Calculated properties

We ran PBEsol ΔSCF on r2SCAN geometries on Nb incorporated on the Hf sublattice paired with C incorporated on the O sublattice in monoclinic hafnium(IV) oxide (charge +3, on the O site with 3 Hf at 2.04 to 2.14 Å, atom: Nb with 6 O at 1.96 to 2.29 Å and 1 C at 2.02 Å, part of the defect) (remark: such values missed their lab check, which had only other elements) and found that its Nb 3d core-level binding energy shift relative to substitutional Nb on the Hf site in charge state +1 is -0.39 eV.